DFT results

Crystal & Symmetry & System & Functional & Remark & Result \\
\hline
Sr$_{6}$Te$_{3}$SeS$_{2}$ & C2/m & p-type transport & r2SCAN + spin-orbit coupling & - & S (600 K, doping 1e+18 cm⁻³) 520 uV/K; S (600 K, doping 1e+19 cm⁻³) 325 uV/K; S (600 K, doping 1e+20 cm⁻³) 157 uV/K; S (600 K, doping 1e+21 cm⁻³) 68 uV/K \\
Bi$_{6}$GeSe$_{10}$ & R$\bar{3}$m & conduction electrons & HSE06 + spin-orbit coupling & - & S (600 K, doping 1e+18 cm⁻³) -168 uV/K; S (600 K, doping 1e+19 cm⁻³) -165 uV/K; S (600 K, doping 1e+20 cm⁻³) -77 uV/K \\
orthorhombic K$_{3}$SbS$_{4}$ & - & p-type transport & HSE06 + spin-orbit coupling & - & S (600 K, doping 1e+18 cm⁻³) 726 uV/K; S (600 K, doping 1e+19 cm⁻³) 528 uV/K; S (600 K, doping 1e+20 cm⁻³) 332 uV/K; S (600 K, doping 1e+21 cm⁻³) 151 uV/K \\
SnO & Cmce & p-type transport & r2SCAN + spin-orbit coupling & - & S (600 K, doping 1e+18 cm⁻³) 664 uV/K; S (600 K, doping 1e+19 cm⁻³) 467 uV/K; S (600 K, doping 1e+20 cm⁻³) 276 uV/K; S (600 K, doping 1e+21 cm⁻³) 123 uV/K \\
Zr$_{3}$Ni$_{4}$Bi$_{2}$Sb$_{2}$ & I$\bar{4}$2m & conduction electrons & r2SCAN + spin-orbit coupling & The undoped crystal's own electrons and holes change the coefficient by 10 μV/K or more up to 10¹⁸ per cm³ at 600 K and up to 10¹⁹ at 900 K, and the second set's often at heavier doping and lower temperature too. Those values hang on the gap, and on giving electrons and holes the same relaxation time. HSE06 gives these bands a gap of 0.59 eV & S (600 K, doping 1e+18 cm⁻³) -411 uV/K; S (600 K, doping 1e+19 cm⁻³) -457 uV/K; S (600 K, doping 1e+20 cm⁻³) -271 uV/K; S (600 K, doping 1e+21 cm⁻³) -112 uV/K \\
TlTbS$_{2}$ & R$\bar{3}$m & conduction electrons & HSE06 & - & S (600 K, doping 1e+18 cm⁻³) -697 uV/K; S (600 K, doping 1e+19 cm⁻³) -499 uV/K; S (600 K, doping 1e+20 cm⁻³) -304 uV/K; S (600 K, doping 1e+21 cm⁻³) -141 uV/K \\
Rb$_{2}$Se$_{3}$ & Cmc2$_{1}$ & conduction electrons & HSE06 + spin-orbit coupling & - & S (600 K, doping 1e+18 cm⁻³) -556 uV/K; S (600 K, doping 1e+19 cm⁻³) -359 uV/K; S (600 K, doping 1e+20 cm⁻³) -174 uV/K; S (600 K, doping 1e+21 cm⁻³) -37 uV/K \\
ZnSnF$_{6}$ & R$\bar{3}$ & p-type transport & HSE06 + spin-orbit coupling & - & S (600 K, doping 1e+18 cm⁻³) 830 uV/K; S (600 K, doping 1e+19 cm⁻³) 632 uV/K; S (600 K, doping 1e+20 cm⁻³) 433 uV/K; S (600 K, doping 1e+21 cm⁻³) 234 uV/K \\